Simulation summary

r²SCAN run on Na3TaTe4 in R3m, No. 160 finished: theoretical electronic band gap = 1.11 eV
DFT-LDA run on IrNiSi (1 0 0) surface in P4/nmm, No. 129, 12.2 Å slab finished: theoretical electronic band gap = 0.00 eV
PBEsol+DMFT run on IrCo in Pnma, (010) surface, 8.4 Å film finished: theoretical electronic band gap = 0.00 eV
HSE run on Hf5In in P-62m finished: theoretical electronic band gap = 0.00 eV
GGA-PBEsol run on V3Rh7, film, in (100) orientation,, t_film ≈ 13 Å, surface ∥ parent {110}_cubic, outermost Rh → Au finished: theoretical electronic band gap = 0.00 eV
r2SCANh run on MgSnGeO3 in Cm finished: theoretical electronic band gap = 2.67 eV
HSE run on CuZnAs (11-20) surface in P63mc, No. 186, 4.1 Å slab finished: theoretical electronic band gap = 0.62 eV
r²SCAN run on PtAu3 (11-20) surface in P-6m2, No. 187, 4.2 Å slab finished: theoretical electronic band gap = 0.00 eV
r²SCAN run on CrAl4 in I4/m, (101) surface, 12.1 Å film finished: theoretical electronic band gap = 0.00 eV
HSE run on LaPtBi (11-20) surface in P63mc, No. 186, 9.4 Å slab finished: theoretical electronic band gap = 0.62 eV
GGA-PBEsol run on InBiO2 in P63/mmc, (10-10) surface, 5.8 Å film finished: theoretical electronic band gap = 0.00 eV
HSE run on BaGaAlTe4 in P4/nbm, No. 125 finished: theoretical electronic band gap = 1.76 eV
HSE run on V2MnGeN in I4/mcm, No. 140 (remark: doubtful) finished: theoretical electronic band gap = 0.00 eV
GGA-PBEsol run on Pd2Ag5 in C2/m finished: theoretical electronic band gap = 0.00 eV
GLLB-SC run on MgAs2 in Pna21, No. 33 finished: theoretical electronic band gap = 2.05 eV
r²SCAN run on Hf2TaNbGe2 (0 0 1) surface in Immm, No. 71, 7.3 Å slab finished: theoretical electronic band gap = 0.00 eV
GGA-PBEsol run on UNCl (1 0 0) surface in P4/nmm, No. 129, 7.6 Å slab (remark: doubtful) finished: theoretical electronic band gap = 0.00 eV
r²SCAN run on YbNiGa (0 0 1) surface in Pnma, No. 62, 14.7 Å slab finished: theoretical electronic band gap = 0.00 eV
r²SCAN run on SrCuAs, film, in (11-20) orientation,, thickness: approx. 8 Å, indexing: ordered cell, substitution: Sb for outermost As finished: theoretical electronic band gap = 0.00 eV
HSE run on LaZnGa3 (0 0 1) surface in P21/m, No. 11, 5.7 Å slab finished: theoretical electronic band gap = 0.00 eV
HISS+SOC run on HfNi2Cu in I4/mmm, (100) surface, 3.8 Å film finished: theoretical electronic band gap = 0.00 eV
vdW-DF2 run on In2Ga2Se3Te in Pm, No. 6, isolated sheet, 2 monolayers finished: theoretical electronic band gap = 0.33 eV
r²SCAN run on LaRh2 (10-10) surface in P63/mmc, No. 194, 9.3 Å slab finished: theoretical electronic band gap = 0.00 eV [measured: bulk LaRh2 (Fd-3m): band gap 0 eV (a metal, no gap)]
HSE run on Cs2NaFeH6 in P-3m1, (11-20) surface, 9.2 Å film finished: theoretical electronic band gap = 2.05 eV
DFT-LDA run on GaSe in Cm, No. 8 finished: theoretical electronic band gap = 0.73 eV [measured: GaSe (layered): band gap 2.05 eV]
GGA-PBEsol run on Mg2Ir2Al (1 0 0) surface in Immm, No. 71, 3.9 Å slab finished: theoretical electronic band gap = 0.00 eV
HSE run on MgTaRuIr (1 1 0) surface in F-43m, No. 216, 11.0 Å slab finished: theoretical electronic band gap = 0.00 eV
HSE run on Hf2Zr2C in C2/m, No. 12 finished: theoretical electronic band gap = 0.00 eV
HSE run on Ti4NiGe3 in I4/mcm, (101) surface, 11.0 Å film finished: theoretical electronic band gap = 0.00 eV
r²SCAN run on Sr2Hg3Al in P-6m2, No. 187 finished: theoretical electronic band gap = 0.00 eV
vdW-DF3-opt1 run on V5Ir4Pt in P4/mmm, No. 123 finished: theoretical electronic band gap = 0.00 eV
PBEsol+DMFT run on VSe2 in P63/mmc finished: theoretical electronic band gap = 0.00 eV